Computed values

Q: What does HSE06 ΔSCF on r2SCAN geometries give for N_i in monoclinic HfO2 (charge +1, atom: N with 2 O at 1.47 to 1.52 Å and 2 Hf at 2.16 to 2.45 Å, part of the defect) (remark: such values missed their lab check)?
A: The N 1s core-level binding energy shift relative to substitutional N on the O site in charge state -1 is 5.70 eV.

Q: What does r2SCAN ΔSCF on r2SCAN+rVV10 geometries give for an N atom (bonded to H and 2 Si, and to Ta of the surface) of intact adsorbed SiMe3(NHSiMe3) on clean, distorted cubic TaN(100) surface (adsorbate coverage of 0.65 per nm²) (remark: not checked against measurements; the thin slab distorts; the surface is metastable, as it has a lower form; the slab is probably too thin, so it may be 0.4 eV off; at best metastable, as a reacted form is lower; the hole is probably overscreened in this small cell)?
A: The core-level N 1s binding-energy shift (relative to N bonded to H and 2 Si in gaseous SiMe3(NHSiMe3), after adding the adsorbate-free surface's work function) is -0.04 eV and the final-state (screening) part of the N 1s shift (relative to N bonded to H and 2 Si in gaseous SiMe3(NHSiMe3), after adding the adsorbate-free surface's work function) is -2.23 eV.

Q: What does HSE06 ΔSCF on r2SCAN+rVV10 geometries give for an N atom (in NH2; bonded to 2 H, and to O of the surface; accepting an H bond from O, donating an H bond to O) of reacted NH (turned into NH2 (with H from the slab, on O)) on α-cristobalite SiO2(101) surface with 4.9 single silanol groups per nm² (adsorbate coverage of 0.61 per nm²) (remark: not checked against measurements; other products may be lower)?
A: The N 1s core-level shift with respect to N bound to 3 H atoms in gaseous NH3 is 1.42 eV.

Task: estimate the PBEsol ΔSCF on HSE06 geometries result for an N atom (bonded to 4 Ga at 1.89 to 2.17 Å; 1.9 Å from the defect's centre; 1.2 Å into the GaN from the interface at the Ga face (0001) of GaN) at a Ga dangling bond (backed by three N) (charge +1; 1.1 Å into the GaN from the interface at the Ga face (0001) of GaN) in a stack of SiO2/GaN system (polar GaN orientations) (remark: atoms' shifts narrowly missed their lab check; one small model of the interface).
Answer: N 1s core-level shift (CLS) referenced to the same atom in the defect-free cell 0.86 eV, initial-state term of ΔE_B(N 1s) relative to the same atom in the defect-free model 0.96 eV and final-state term of ΔE_B(N 1s) relative to the same atom in the defect-free model -0.10 eV

Task: estimate the HSE06 ΔSCF result for an N atom (bonded to 1 Al at 1.91 Å and 3 Ga at 1.95 to 1.96 Å; 3.9 Å from the defect's centre; 3.5 Å into the Al0.25Ga0.75N from the interface at the Ga face (0001) of GaN) at interstitial H (charge -1; 2.3 Å into the Al0.25Ga0.75N from the interface at the Ga face (0001) of GaN) in a stack of coherently strained Al0.25Ga0.75N on GaN(0001) (remark: atoms' shifts narrowly missed their lab check; one small model of the interface; the alloy is an ordered stand-in).
Answer: N 1s core-level shift (CLS) referenced to the same atom in the defect-free cell -0.30 eV

Task: estimate the RPBE ΔSCF on r2SCAN+rVV10 geometries result for an N atom (bonded to 2 H and N, and to Ru of the surface) of intact adsorbed N2H4 on Ru(0001) with one fcc-bound H atom per top-layer Ru atom (adsorbate coverage of 0.99 per nm²) (remark: not checked against measurements).
Answer: chemical shift of the nitrogen 1s binding energy relative to N with 2 H and one N as neighbours in N2H4 vapour after adding the work function of the surface without adsorbate -0.73 eV

Task: estimate the RPBE ΔSCF on r2SCAN+rVV10 geometries result for an N atom (in H7NSi3; bonded to 3 Si, and to W of the surface) of reacted trisilylamine (split into H8NSi3 (on W) and H (on W)) on pristine W(110) (adsorbate coverage of 0.88 per nm²) (remark: not checked against measurements; other products may be lower).
Answer: shift in N 1s core ionisation energy (binding energy plus adsorbate-free surface work function) relative to nitrogen attached to 3 Si in SiH3(NSi2H6) gas -1.71 eV

Task: estimate the PBEsol ΔSCF on r2SCAN+rVV10 geometries result for an N atom (bonded to 2 C and Si, and to Ga of the surface) of intact adsorbed SiH3(NMe2) on amorphous InGaZnO4 with 6.9 OH groups/nm² (adsorbate coverage of 0.86 per nm²) (remark: not checked against measurements; one small patch, and a learned potential made the glass; the surface is metastable, as it has a lower form; partly dissociated, with a bond stretched by over 18%).
Answer: core-level N 1s binding-energy shift (relative to N bonded to 2 C and Si in gaseous SiH3(NMe2)) -0.77 eV

Task: estimate the PBEsol ΔSCF on r2SCAN+rVV10 geometries result for an N atom (bonded to 2 C and Hf) of intact adsorbed Hf(NEtMe)4 on Al2O3(0001) (α phase, clean surface) (adsorbate coverage of 0.73 per nm²) (remark: not checked against measurements).
Answer: binding-energy offset of the N 1s photoemission line from that of N bonded to one Hf and 2 C in Hf(NMeEt)4 gas -0.15 eV

Q: What does PBEsol ΔSCF on r2SCAN+rVV10 geometries give for an N atom (in C6H23HfN6Ti; bonded to H, Ti and Hf; donating an H bond to N) of the adsorbed product of the step Hf-N-H* + Ti(NMe2)4 → Hf-N-Ti(NMe2)3* + HNMe2 (earlier: HfCl4 binds at N-H and loses Cl as HCl, then NH3 replaces the grafted group's Cl with NH2, releasing HCl (three times)) on β-Si3N4(0001) (6.0 NH2/nm², 6.0 NH/nm²) (adsorbate coverage of 0.67 per nm²) (remark: not checked against measurements; the product may have lower forms)?
A: The N 1s XPS chemical shift vs. N bonded to 2 C and Ti in gas-phase Ti[N(CH3)2]4 is -3.49 eV.

Q: What does PBEsol ΔSCF on r2SCAN geometries give for Sn on Al's site in wurtzite AlN (space group P63mc) (charge -1, atom: N with 3 Al at 1.84 to 1.87 Å and 1 Sn at 2.16 Å, 2.2 Å from the defect) (remark: such values missed their lab check)?
A: The ΔE_B(N 1s) relative to the perfect crystal is -0.92 eV.

Q: What does PBEsol ΔSCF on r2SCAN geometries give for P on Si's site in Si2N2O (space group Cmc21) (charge +1, atom: N with 1 P at 1.64 Å and 2 Si at 1.77 to 1.78 Å, 1.6 Å from the defect) (remark: such values missed their lab check)?
A: The ΔE_B(N 1s) relative to the perfect crystal is 1.62 eV.

Q: What does RPBE ΔSCF on r2SCAN+rVV10 geometries give for an N atom (bonded to 2 C, and to Mo of the surface) of intact adsorbed pyridine on pristine Mo(110) (adsorbate coverage of 0.89 per nm²) (remark: not checked against measurements)?
A: The core-level N 1s binding-energy shift (relative to N bonded to 2 C in gaseous pyridine, after adding the adsorbate-free surface's work function) is -2.00 eV.

Task: estimate the PBEsol ΔSCF on r2SCAN+rVV10 geometries result for an N atom (in C9H24N3Zr; bonded to 2 C and Zr, and to Zr of the surface; one of 2 alike) of the adsorbed product of the step O-H* + Zr(NEtMe)4 → O-Zr(NEtMe)3* + HNEtMe on hydroxyl-covered monoclinic ZrO2(-111) with a bridging OH density of 4.5 × 10¹⁴ cm⁻² (adsorbate coverage of 0.75 per nm²) (remark: not checked against measurements; the product may have lower forms).
Answer: N 1s CLS vs. N bonded to 2 C and Zr in gaseous tetrakis(ethylmethylamido)zirconium(IV) -0.21 eV

Task: estimate the PBEsol ΔSCF on r2SCAN+rVV10 geometries result for an N atom (bonded to 2 Si and 2 Ti of the surface) of reacted NO (split into N (on Si and Ti) and O (on Si and Ti)) on clean C54-TiSi2(001) (adsorbate coverage of 0.64 per nm²) (remark: not checked against measurements; the thin slab distorts; the surface is metastable, as it has a lower form; other products may be lower).
Answer: shift in N 1s core ionisation energy (binding energy plus adsorbate-free surface work function) relative to nitrogen attached to 3 H in NH3 gas -4.66 eV

Task: estimate the PBEsol ΔSCF on r2SCAN geometries result for the N_As–Vac_As pair in zinc-blende GaAs (charge -1, atom: N with 4 Ga at 2.04 to 2.11 Å, part of the defect) (remark: such values missed their lab check; one k-point can split like atoms by about 0.3 eV).
Answer: N 1s core-level binding energy shift relative to substitutional N on the As site in charge state 0 -0.41 eV